Simulation summary

compound	space group	functional	result	experimental value
Zn₅SeS₄	I4̄m2	r²SCAN+rVV10	computed minimum direct energy gap 2.43 eV	-
In2V2O7	C2/m	r²SCANh	computed minimum direct energy gap 1.65 eV; theoretical density 5.07 g cm⁻³; decomposition energy (negative if stable) 27 meV per atom	-
Sr₆YAl(BO₃)₆	R3̄	HSE06	computed minimum direct energy gap 6.85 eV	-
RuMo₂Se₄	P1̄	HSE06	computed minimum direct energy gap 0.86 eV; computed fundamental gap including spin–orbit effects 0.80 eV	RuMo2Se4 (Chevrel phase, R-3): band gap 1.3 eV
ScAsO3	R3m	HSE06	computed minimum direct energy gap 5.79 eV	-
BaHgO₂	R3̄m	HSE06	computed minimum direct energy gap 3.99 eV	-
hydroxyl topaz (Al₂SiO₄(OH)₂)	Pna2₁	HSE06	computed minimum direct energy gap 7.62 eV	-
CuMgInTe₃	C222₁	HSE06	computed minimum direct energy gap 1.51 eV; computed fundamental gap including spin–orbit effects 1.27 eV	-